Calculated properties

* VMnB3 (Cmcm), transition: Néel: r2SCAN linear response, Monte Carlo AFM transition temperature T_N from linear-response Jij 821 K